Calculated properties

## PtPdSi2 in P21/m, Ge substituting for Si (site 1 of 2), under -3% of biaxial strain in the (010) plane (on the ordered crystal's own axes), 6.25% Ge
r2SCAN meta-GGA results
DOS near E_F (about ±0.4 eV): 0.214 states/eV per atom

## Zr3Ti5N4 in Amm2
DFT (PBE) results
DOS near E_F (about ±0.4 eV): 0.531 states/eV per atom

## H5As3O10 in P-1, sheet, 1 layer
WC results
CBM depth below vacuum: 4.37 eV

## LaLuTaNbO8 in P2
TPSS results
hole effective mass (harmonic mean over directions): 1.910 mₑ

## SnGe4C in P3m1, indium substituting for tin (In_Sn), 1 in 4
PET-OMAD-S (machine-learned potential) results
substitution energy E_sub: 0.02 eV

## In4Te3 in R-3m, Pb substituting for In (next to 6 Te), 1 in 16
DFT-LDA results
substitution energy E_sub: -0.05 eV

## TiNbRu4Al2 in R-3m, hafnium substituting for niobium (Hf_Nb), 1 in 4
r2SCAN meta-GGA results
remark: doubtful
DOS near E_F (about ±0.4 eV): 0.534 states/eV per atom

## perovskite NaSbO3 in Pnma, (100) surface, 5.5 Å film
PET-OMat-S (machine-learned potential) results
surface energy γ: 0.89 J m-2